According to PBEsol, CuIrTe2 in P-3m1 has a net magnetization of 0.00 Bohr magnetons per atom.